Calculated properties

Formula & Symmetry & Theory & Result \\
\hline
YPd$_2$Al$_5$ & Immm, No. 71 & r²SCAN & plasma energy 5.22 eV; √⟨v_F²⟩ 8.58 ×10⁵ m/s; interconnect figure of merit ρλ 15.9 ×10⁻¹⁶ Ω m²; lowest Drude plasma frequency 4.88 eV; ω$_p$,max 5.45 eV; ρλ product along the best axis 14.4 ×10⁻¹⁶ Ω m² \\
Co$_2$Ni$_2$Rh & C2/m, No. 12 & r²SCAN & plasma energy 5.62 eV; √⟨v_F²⟩ 4.35 ×10⁵ m/s; interconnect figure of merit ρλ 8.50 ×10⁻¹⁶ Ω m²; lowest Drude plasma frequency 5.49 eV; ω$_p$,max 5.70 eV; ρλ product along the best axis 7.81 ×10⁻¹⁶ Ω m² \\
In5Sn4Bi & P4/mmm & r²SCAN & plasma energy 8.55 eV; √⟨v_F²⟩ 12.4 ×10⁵ m/s; interconnect figure of merit ρλ 8.78 ×10⁻¹⁶ Ω m²; lowest Drude plasma frequency 7.40 eV; ω$_p$,max 9.06 eV; ρλ product along the best axis 7.90 ×10⁻¹⁶ Ω m² \\
V4WCr5 & P4/mmm & r²SCAN & plasma energy 4.94 eV; √⟨v_F²⟩ 3.84 ×10⁵ m/s; interconnect figure of merit ρλ 8.72 ×10⁻¹⁶ Ω m²; lowest Drude plasma frequency 3.15 eV; ω$_p$,max 5.63 eV; ρλ product along the best axis 6.62 ×10⁻¹⁶ Ω m² \\
SrCu4Al6 & P-6m2 & r²SCAN & plasma energy 4.61 eV; √⟨v_F²⟩ 7.47 ×10⁵ m/s; interconnect figure of merit ρλ 19.3 ×10⁻¹⁶ Ω m²; lowest Drude plasma frequency 3.92 eV; ω$_p$,max 5.74 eV; ρλ product along the best axis 12.6 ×10⁻¹⁶ Ω m² \\
Mn$_2$Pd$_8$Sn & C2/m, No. 12 & r²SCAN & plasma energy 3.67 eV; √⟨v_F²⟩ 4.85 ×10⁵ m/s; interconnect figure of merit ρλ 19.3 ×10⁻¹⁶ Ω m²; lowest Drude plasma frequency 3.30 eV; ω$_p$,max 4.31 eV; ρλ product along the best axis 15.3 ×10⁻¹⁶ Ω m² \\
BaRhZn$_2$ & R$\bar{3}$m, No. 166 & r²SCAN & plasma energy 4.19 eV; √⟨v_F²⟩ 5.77 ×10⁵ m/s; interconnect figure of merit ρλ 17.3 ×10⁻¹⁶ Ω m²; lowest Drude plasma frequency 2.11 eV; ω$_p$,max 4.91 eV; ρλ product along the best axis 13.0 ×10⁻¹⁶ Ω m² \\
Co8Au & I4/mmm & r²SCAN & plasma energy 6.38 eV; √⟨v_F²⟩ 5.36 ×10⁵ m/s; interconnect figure of merit ρλ 8.58 ×10⁻¹⁶ Ω m²; lowest Drude plasma frequency 6.12 eV; ω$_p$,max 6.51 eV; ρλ product along the best axis 7.32 ×10⁻¹⁶ Ω m² \\
Y$_4$PtIn & F$\bar{4}$3m, No. 216 & r²SCAN & plasma energy 1.46 eV; √⟨v_F²⟩ 1.57 ×10⁵ m/s; interconnect figure of merit ρλ 39.6 ×10⁻¹⁶ Ω m² \\
Y$_3$Ir$_2$PtIn$_3$ & P$\bar{6}$2m, No. 189 & r²SCAN & plasma energy 3.73 eV; √⟨v_F²⟩ 4.47 ×10⁵ m/s; interconnect figure of merit ρλ 17.1 ×10⁻¹⁶ Ω m²; lowest Drude plasma frequency 2.91 eV; ω$_p$,max 4.97 eV; ρλ product along the best axis 10.3 ×10⁻¹⁶ Ω m² \\
Er$_3$Os & Pnma, No. 62 & r²SCAN & plasma energy 2.07 eV; √⟨v_F²⟩ 2.59 ×10⁵ m/s; interconnect figure of merit ρλ 32.3 ×10⁻¹⁶ Ω m²; lowest Drude plasma frequency 2.05 eV; ω$_p$,max 2.08 eV; ρλ product along the best axis 30.6 ×10⁻¹⁶ Ω m² \\
Co$_3$Al$_9$Si & P6$_3$/mmc, No. 194 & r²SCAN & plasma energy 3.54 eV; √⟨v_F²⟩ 5.27 ×10⁵ m/s; interconnect figure of merit ρλ 22.0 ×10⁻¹⁶ Ω m²; lowest Drude plasma frequency 3.19 eV; ω$_p$,max 3.70 eV; ρλ product along the best axis 20.1 ×10⁻¹⁶ Ω m² \\
TaP$_4$ & C2/c, No. 15 & r²SCAN & plasma energy 3.69 eV; √⟨v_F²⟩ 5.20 ×10⁵ m/s; interconnect figure of merit ρλ 20.0 ×10⁻¹⁶ Ω m²; lowest Drude plasma frequency 3.15 eV; ω$_p$,max 4.02 eV; ρλ product along the best axis 17.3 ×10⁻¹⁶ Ω m² \\
SrZn$_{11}$Ga & C2/m, No. 12 & r²SCAN & plasma energy 5.60 eV; √⟨v_F²⟩ 9.73 ×10⁵ m/s; interconnect figure of merit ρλ 16.3 ×10⁻¹⁶ Ω m²; lowest Drude plasma frequency 4.82 eV; ω$_p$,max 6.89 eV; ρλ product along the best axis 11.8 ×10⁻¹⁶ Ω m² \\
Cu5Au4 & P-1 & r²SCAN & plasma energy 7.55 eV; √⟨v_F²⟩ 10.6 ×10⁵ m/s; interconnect figure of merit ρλ 9.45 ×10⁻¹⁶ Ω m²; lowest Drude plasma frequency 7.09 eV; ω$_p$,max 7.97 eV; ρλ product along the best axis 8.56 ×10⁻¹⁶ Ω m² \\
Pr$_6$Mg$_{23}$C & Fm$\bar{3}$m, No. 225 & r²SCAN & plasma energy 1.69 eV; √⟨v_F²⟩ 2.06 ×10⁵ m/s; interconnect figure of merit ρλ 40.7 ×10⁻¹⁶ Ω m² \\